{"compound": "W4Se3Te5", "space_group": "P3m1", "system": "+1.6% biaxial strain in the (0001) plane", "method": "rev-vdW-DF2", "direction-averaged hole mass mh (harmonic mean) [m_0]": 1.219, "energy relative to the unstrained structure [meV atom⁻¹]": 6.316, "average in-plane normal stress (+ tensile, − compressive) [GPa]": 2.674}
{"compound": "ordered In0.2Ga0.4Al0.4As", "space_group": "Cm, no. 8", "system": "-2% equibiaxial strain in (001)", "method": "PBE", "direction-averaged hole mass mh (harmonic mean) [m_0]": 0.116, "energy relative to the unstrained structure [meV atom⁻¹]": 7.353, "average in-plane normal stress (+ tensile, − compressive) [GPa]": -2.389}
{"compound": "ordered AlP0.5As0.5", "space_group": "Cm, no. 8", "system": "+0.8% equibiaxial strain in (001)", "method": "PBE", "direction-averaged hole mass mh (harmonic mean) [m_0]": 0.298, "energy relative to the unstrained structure [meV atom⁻¹]": 1.424, "average in-plane normal stress (+ tensile, − compressive) [GPa]": 1.304}
{"compound": "Ga1 S6 Ti2 Tl1", "space_group": "Pmm2, no. 25", "method": "RPBE", "remark": "doubtful: the gap is so narrow that the bands may be inverted", "direction-averaged hole mass mh (harmonic mean) [m_0]": 0.693}
{"compound": "ScAl3O6", "space_group": "R3", "method": "mBJ", "remark": "doubtful", "direction-averaged hole mass mh (harmonic mean) [m_0]": 1.305}
{"compound": "H6 K1 Mg1 Sc1", "space_group": "P-6m2, no. 187", "method": "r2SCAN", "direction-averaged hole mass mh (harmonic mean) [m_0]": 0.699}
{"compound": "ordered Zr0.5Ti0.5O2", "space_group": "P-4m2, no. 115", "method": "PBE", "remark": "doubtful", "direction-averaged hole mass mh (harmonic mean) [m_0]": 1.510}
{"compound": "WMoS2Se2", "system": "sheet, +2.25% biaxial strain in its plane", "method": "r2SCAN", "direction-averaged hole mass mh (harmonic mean) [m_0]": 1.953, "energy relative to the unstrained structure [meV atom⁻¹]": 14.75, "mean in-plane stress (σxx + σyy)/2 (negative in compression) [N/m]": 3.404}
{"compound": "natisite-type Li2TiGeO5", "method": "LDA", "direction-averaged hole mass mh (harmonic mean) [m_0]": 1.470}
{"compound": "ordered W0.75Mo0.25SSe", "space_group": "Pm, no. 6", "system": "uniaxially strained by +1.5% along [010]", "method": "PBE+D3(BJ)", "direction-averaged hole mass mh (harmonic mean) [m_0]": 0.751, "energy relative to the unstrained structure [meV atom⁻¹]": 2.537, "stress along the uniaxial loading direction (positive for tension) [GPa]": 2.957}
{"compound": "moissanite-6H (carborundum)", "system": "uniaxial strain ∥ [0001]: +3%, transverse dimensions constant", "experiment": "unstrained SiC (6H, P63mc): hole mass 1 m_e", "method": "PBEsol", "direction-averaged hole mass mh (harmonic mean) [m_0]": 0.683}
{"compound": "Sc3GaO6", "space_group": "R3", "system": "at 20 GPa", "method": "PBEsol", "direction-averaged hole mass mh (harmonic mean) [m_0]": 1.038}